Simulation summary

When Ga2ZrO5 (C2/c) is calculated with r2SCAN, the formation energy from the elements is -2.6 eV per atom.

When Ag2Cu2O2(SeO3) (P-1) is calculated with r2SCAN+rVV10, the formation energy from the elements is -0.6 eV per atom.

When FeRhO2(SO4) (P-1) is calculated with r2SCAN+U+rVV10, the formation energy from the elements is -1.3 eV per atom.

We ran r2SCAN on Fe6H (P-4m2) and found that its formation energy from the elements is 0.0 eV per atom.

We ran HSE06 on Ca2MgCdAs2I2 (P3m1) and found that its formation energy from the elements is -1.2 eV per atom.

When La2Cr2B3 (R-3m) is calculated with r2SCAN, the formation energy from the elements is -0.2 eV per atom.

When RuGaSb2 (Cmce) (without spin polarization) is calculated with r2SCAN+rVV10, the formation energy from the elements is -0.1 eV per atom.

When ScCr2Co (Pmma) (without spin polarization) is calculated with r2SCAN, the formation energy from the elements is 0.1 eV per atom.